Simulation summary

MACE-MPA-0 (machine-learned potential) predicts that Zr<sub>2</sub>Nb<sub>2</sub>MoC<sub>5</sub> in R-3m (+3% biaxial (11-20) strain at constant perpendicular cell length) has a strain energy of 43.15 meV per atom and an average in-plane normal stress (+ tensile, − compressive) of 18.07 GPa.
rigid-ion Morse (force field) gives MgSn<sub>2</sub>O<sub>5</sub> in Cmcm (uniaxial strain ε = +1% along [010]) a strain energy of 0.803 meV per atom and a uniaxial stress (tension positive) of 1.984 GPa.
PET-MAD-S 1.6 (machine-learned potential) predicts that WN<sub>2</sub> in Fd-3m (uniaxial strain ε = +3% along [001]) has a strain energy of 3.079 meV per atom and a uniaxial stress (tension positive) of 1.276 GPa.
PBEsol+D3 predicts that CsBiF<sub>6</sub> in R-3 ([1-100]–[0001] shear strain: +1.8%) has a strain energy of 0.070 meV per atom and a stress in shear of 0.037 GPa.
PBE+D3(BJ) predicts that Hf<sub>3</sub>ZrSe<sub>5</sub>Te<sub>3</sub> in Pm ((001) in-plane biaxial strain of -3%) has a strain energy of 15.80 meV per atom and an average in-plane normal stress (+ tensile, − compressive) of -3.192 GPa.
PET-MAD-S 1.6 (machine-learned potential) predicts that Ag3SnP7 in P21/m (+3% biaxial strain in the (001) plane) has a strain energy of 15.34 meV per atom and an average in-plane normal stress (+ tensile, − compressive) of 3.820 GPa.
rev-vdW-DF2 gives WMoS3Se in P3m1 (+1.6% biaxial strain in the (0001) plane) a strain energy of 7.943 meV per atom and an average in-plane normal stress (+ tensile, − compressive) of 4.143 GPa.
EAM (force field) predicts that TiAl in P-6m2 ((11-20) in-plane biaxial strain of +1.6%) has a strain energy of 3.164 meV per atom and an average in-plane normal stress (+ tensile, − compressive) of 1.748 GPa.
GGA-PBEsol gives Si<sub>3</sub>Ge<sub>2</sub>Sn in P3m1 ((0001) in-plane biaxial strain of +1.2%) a strain energy of 3.270 meV per atom and an average in-plane normal stress (+ tensile, − compressive) of 1.906 GPa.
PET-OMAD-S (machine-learned potential) predicts that Ti<sub>3</sub>PtSi<sub>4</sub> in Pm ((010) in-plane biaxial strain of +0.75%) has a strain energy of 1.295 meV per atom and an average in-plane normal stress (+ tensile, − compressive) of 1.710 GPa.
PET-OMat-S (machine-learned potential) gives ScGaO<sub>3</sub> in P6<sub>3</sub>/mmc (+2.4% biaxial (11-20) strain at constant perpendicular cell length) a strain energy of 15.34 meV per atom and an average in-plane normal stress (+ tensile, − compressive) of 8.529 GPa.
GFN1-xTB (tight binding) predicts that Sn<sub>3</sub>Si<sub>2</sub>Ge<sub>5</sub> in R3m (+1.6% [0001] uniaxial strain, lateral dimensions fixed) has a strain energy of 2.373 meV per atom and a uniaxial stress (tension positive) of 1.785 GPa.
SevenNet-l3i5 (machine-learned potential) predicts that Zn<sub>6</sub>WTeN<sub>8</sub> in Pm (uniaxial strain ε = -2.4% along [001]) has a strain energy of 3.429 meV per atom and a uniaxial stress (tension positive) of -3.519 GPa.
PET-OMAD-S+D3(BJ) (machine-learned potential) gives delafossite CuYO<sub>2</sub> in R-3m ([0001]–[1-100] shear strain: +6.75%) a strain energy of 2.694 meV per atom and a stress in shear of 0.718 GPa.
PET-OMat-S+D3(BJ) (machine-learned potential) gives Sn<sub>4</sub>GeS<sub>5</sub>Se<sub>5</sub> in P3m1 ((0001) in-plane biaxial strain of -3%) a strain energy of 18.41 meV per atom and an average in-plane normal stress (+ tensile, − compressive) of -4.327 GPa.
rev-vdW-DF2 predicts that BN in Fmm2 (+1.5% biaxial strain in the (010) plane, other dimensions held) has a strain energy of 12.78 meV per atom and an average in-plane normal stress (+ tensile, − compressive) of 15.04 GPa.
Stillinger-Weber (force field) gives CdHgZn2S4 in Cm (-1% biaxial strain in the (100) plane) a strain energy of 2.039 meV per atom and an average in-plane normal stress (+ tensile, − compressive) of -1.465 GPa.
GGA-PBE predicts that orthorhombic perovskite BaTiO<sub>3</sub> (+2.4% biaxial (001) strain at constant perpendicular cell length) has a strain energy of 13.65 meV per atom and an average in-plane normal stress (+ tensile, − compressive) of 6.693 GPa.
PET-OMat-S (machine-learned potential) predicts that LiFeNbO<sub>4</sub> in Imma (uniaxial strain ε = -1.2% along [100]) has a strain energy of 0.482 meV per atom and a uniaxial stress (tension positive) of -1.089 GPa.
Stillinger-Weber (force field) predicts that CdHgSeTe in Pmm2 (-3% biaxial (001) strain at constant perpendicular cell length) has a strain energy of 18.12 meV per atom and an average in-plane normal stress (+ tensile, − compressive) of -3.274 GPa.
MACE-MPA-0 (machine-learned potential) gives Pt<sub>3</sub>NiCu<sub>8</sub> in Pmmm (uniaxial strain ε = +1.5% along [100]) a strain energy of 0.811 meV per atom and a uniaxial stress (tension positive) of 1.385 GPa.
rigid-ion Morse (force field) predicts that Mg<sub>6</sub>ZnO<sub>7</sub> in R-3m (+1.6% [0001] uniaxial strain, lateral dimensions fixed) has a strain energy of 2.338 meV per atom and a uniaxial stress (tension positive) of 4.919 GPa.
GFN1-xTB (tight binding) predicts that MnP-type NiSi in Pnma (+1% [010] uniaxial strain, lateral dimensions fixed) (remark: doubtful: it relaxed to a cell whose proportions differ from the given one's by over 8%) has a strain energy of 0.621 meV per atom and a uniaxial stress (tension positive) of 1.010 GPa.
PET-OMAD-S (machine-learned potential) predicts that HfMoN<sub>2</sub> in Pnnm (uniaxial strain ε = -1% along [010]) has a strain energy of 1.805 meV per atom and a uniaxial stress (tension positive) of -5.325 GPa.